Calculated properties

compound & space group & system & experiment & functional & remark & result \\
\hline
MgAgCa2 & P2_1/m & - & - & PET-MAD-S 1.6 (machine-learned potential) & - & Debye temperature derived from elastic moduli 222.5 K \\
CoScBC & Pmm2 & m/n superlattice, m = 1, n = 1 & - & WC & doubtful: it includes the strain energy of another functional's geometry & ΔEf -0.4 eV atom⁻¹ \\
Al2RuCu & P4/mmm & m/n superlattice, m = 1, n = 1 & - & MN15-L & - & density of electronic states g(E) within roughly 0.4 eV on either side of the Fermi level 0.270 states/eV per atom \\
InAu2Ba2 & Immm & - & - & MS-PBEl & - & density of electronic states g(E) within roughly 0.4 eV on either side of the Fermi level 0.616 states/eV per atom \\
MoFeIr2 & P4/mmm & - & - & DFT-PBEsol & - & ΔEf -0.2 eV atom⁻¹ \\
HgAsP & Pbcm & m/n superlattice, m = 2, n = 2 & - & DFT-HSE06 & - & theoretical energy band gap 0.0 eV \\
wurtzite gallium nitride & P6_3mc & - & electron mass 0.2 m_e & DFT-PBEsol & - & conduction-band effective mass 0.17 m0 \\
Li2MnCl4 & Cmmm & - & - & DFT-PBEsol & - & magnetization M 0.7 μB per atom \\
ZrHfCrSe & Pmma & 2 + 2 superlattice & - & PBEsol+DMFT & doubtful: the result may owe much to the strain of another method's geometry & largest long-lived d-shell local moment in the paramagnetic state 3.765 μB; maximum instantaneous local moment of a d shell 3.971 μB \\
B2 RuV & Pm-3m & - & - & vdW-DF-cx & doubtful: it includes the strain energy of another functional's geometry & ΔEf -0.2 eV atom⁻¹ \\
gallium phosphide (GaP) & P4_2/mnm & - & GaP (F-43m): hole mass 0.6 m_e (weighted average) & SCAN+rVV10 & - & harmonic mean of the directional hole effective masses 0.299 m0 \\
KNaCd2Bi2 & P-3m1 & - & - & PET-OMAD-S (machine-learned potential) & - & G_VRH 10.37 GPa; isotropic Young's modulus in the Voigt–Reuss–Hill (VRH) scheme 26.53 GPa; C11 51.92 GPa; C12 19.82 GPa; C13 10.33 GPa; C33 19.84 GPa \\
MgZnS2 & P3m1 & 2 + 2 superlattice & - & DFT-HSE06 & - & bulk elastic modulus 66 GPa \\
Al2PtPdLaAg & P2/m & m/n superlattice, m = 1, n = 1 & - & SevenNet-l3i5 (machine-learned potential) & - & G_VRH 24.49 GPa; isotropic Young's modulus in the Voigt–Reuss–Hill (VRH) scheme 67.91 GPa; Hill-averaged Poisson ratio 0.387; longitudinal sound speed in the polycrystalline material 3.959 km/s; isotropic aggregate VS 1.703 km/s; Debye temperature derived from elastic moduli 212.0 K \\
V2HfAs & Cmcm & - & - & DFT-PBEsol & - & ΔEf -0.5 eV atom⁻¹ \\
Pd6SnPb & R-3m & 2 + 2 superlattice & - & DFT-r2SCAN & doubtful: the k-mesh, or the interpolation on it, may be too coarse & density of electronic states g(E) within roughly 0.4 eV on either side of the Fermi level 0.418 states/eV per atom \\
CuAuPtFe & I-4m2 & - & - & MS1 & - & density of electronic states g(E) within roughly 0.4 eV on either side of the Fermi level 0.509 states/eV per atom; spin polarization P close to the Fermi level -55.48 %; max. atomic spin moment ms 3.299 μB \\
ordered CaRhSi0.5Ge0.5N & P2_1/m & m/n superlattice, m = 2, n = 2 & - & HISS & - & theoretical energy band gap 0.0 eV \\
HfCo2SiGe & I4mm & m/n superlattice, m = 1, n = 1 & - & MACE-MPA-0 (machine-learned potential) & - & bulk elastic modulus 165 GPa \\
PbSnSb2O4ICl & Cm & m/n superlattice, m = 2, n = 2 & - & B1WC & - & theoretical energy band gap 2.7 eV \\
monoclinic BiBa2SbO6 & - & m/n superlattice, m = 1, n = 1 & - & SCAN & doubtful: it includes the strain energy of another functional's geometry & ΔEf -2.3 eV atom⁻¹ \\
NbS2H & R3m & - & - & HSE06+D3(BJ) & - & average volume per atom 14 Å^3/atom \\
GeSb2Se4 & - & sheet & - & DFT (LDA) & doubtful: it includes the strain energy of another functional's geometry & ΔEf -0.2 eV atom⁻¹ \\
PbSnCo2Mn2Zr2 & P-4m2 & m/n superlattice, m = 1, n = 1 & - & PBEsol+SOC & not the ground state; doubtful: the cells may be in different spin or electronic states, so their differences needn't come from the stated change & theoretical energy band gap 0.0 eV \\